Calculated properties

compound; case; method; remark; result
amorphous Al2O3 with 7.2 OH per nm²; "surface Al atom (bonded to 4 O, and to N of the adsorbate; 1.7 Å below the adsorbate-free surface's top heavy atom) beside intact adsorbed Al(NMe2)3, coverage 0.90 per nm²"; r²SCAN ΔSCF on r²SCAN+rVV10 geometries; "its lab check passed, but had no case like this; one small patch, and a learned potential made the glass; the surface is metastable, as it has a lower form; its calibration, in a metal, may not carry over; at best metastable, as a reacted form is lower; a bond of the surface opens"; Al 2p3/2 XPS binding energy referred to the vacuum level of the surface before adsorption and calibrated to a single measured peak 79.43 eV
cubic diamond (carbon); W_C defect; r²SCAN with HSE06 band edges; "not converged with the cell's size; spin-orbit coupling matters here, and is left out; less sure for a partly filled d or f shell; the host's gap may be too narrow"; "(0/−1) charge transition level above the VBM 4.32 eV; (0/−1) charge transition level below the CBM 0.97 eV"
amorphous In-Ga-Zn oxide (In:Ga:Zn = 1:1:4); "In atom (neighbours O at 2.04, 2.08, 2.09, 2.21 and 2.35 Å; nearest metal In at 3.12 Å; 2.43 Å from the defect) at an O vacancy (charge +2; the missing O was bonded to 2 In and 2 Zn; nearest metals Zn at 2.4 Å, In at 2.4 Å, In at 2.4 Å, Zn at 2.9 Å and Zn at 3.4 Å)"; r²SCAN ΔSCF; "not checked against measurements; a learned potential made the glass; without the cell's charged background, about 0.2 eV higher per unit of positive charge"; In 3d XPS binding energy shift vs. the mean over In atoms in the defect-free film 0.23 eV
hydroxylated (101) face of α-cristobalite SiO2 with 4.9 OH nm⁻² present as single silanols; "band of the Si-O stretch of OH bonded to Si (the lower in wavenumber of 2 such; one mode per cell) at the reacting site after the step O-SiH2I* + H2O → O-SiH2(OH)* + HI (earlier: SiH2I2 binds at O-H and loses I as HI), simulation cell of 1.6 nm²"; DFT (PBEsol); the product may have lower forms; bond length averaged over the stretching bonds 1.657 Å
clean (0001) surface of ruthenium; "reaction Hf(NMe2)4 → C8H23HfN4* + H* (by C-H scission; Hf(NMe2)4 = tetrakis(dimethylamido)hafnium) at a full inhibitor layer of diethyl sulfide (bound by Et2S → C2H5S* + C2H5*; 2.5 per nm²), less one molecule per cell,, supercell area of 1.57 nm²"; rev-vdW-DF2//r²SCAN+rVV10; "not checked against measurements; no path to this product was searched; the inhibitors move aside, over an unknown barrier"; energy of the adsorbed products relative to the separated reactants -1.40 eV
cleavage of the CF3–SH bond in gas-phase CF3SH; parent molecule: trifluoromethanethiol; r²SCAN-D4//ωB97X-D3(BJ); not checked against measurements; bond dissociation energy (BDE) at 0 K 3.09 eV
nickel–rubidium neutral-atom pair in isolation; lowest-energy electronic state found; scalar-relativistic r²SCAN; -; "energy gap between the two lowest electronic configurations found at 2 Å 0.51 eV; energy gap between the two lowest electronic configurations found at 2.2 Å 0.09 eV"
Σ31 (7-32)[11-2] symmetric tilt grain boundary in rock-salt TiN; -; r2SCAN meta-GGA; not checked against measurements; work of separation 2.60 J m-2
amorphous In-Ga-Zn-O (In:Ga:Zn = 1:2:1); Ga atom (bonded to 4 O at 1.82 to 1.89 Å) (the higher in coupling of 2 such), defect-free, melt-quenched sample 2; HSE06 on r²SCAN geometries; "such values missed their lab check; a learned potential made the glass"; quadrupole interaction constant C_Q of the ⁷¹Ga nucleus 20.8 MHz
low-density amorphous InGaZnO4 (mass density 5.24 g/cm³) containing an H_i defect; 168-atom supercell, sample 6; HSE06 hybrid DFT; "a learned potential made the glass; not checked against measurements; the RPA puts such levels lower in energy; corrected for the glass's own relaxation"; "energy below the CB edge at which the formation energies of the most stable +1 site and the most stable -1 site cross (hydride only for charge -1) -0.54 eV; CTL (+1/-1) depth from the CBM, most stable site at each charge -0.29 eV"
one silver atom on free-standing monolayer 1H-MoS2 with oxygen in place of one sulfur of the upper face; -; RPBE on r²SCAN+rVV10 geometries; the same calculation in r2SCAN+rVV10 missed its lab check; "E_ads at the most favorable site, referenced to the isolated atom, positive for binding 0.11 eV; saddle-point energy for permeation relative to the free atom 6.60 eV; lowest-energy-site energy with respect to an adatom on the pristine monolayer 0.05 eV; ETS for penetration vs. adatom on the pristine sheet 6.75 eV"
monolayer SnTe in the SnS structure; at +4% strain along the zigzag axis with the other axis held, uniform polarization reversal at fixed lattice; r²SCAN+rVV10; "not checked against measurements; rough"; barrier out of a deeper well on the path 17 meV per 4-atom cell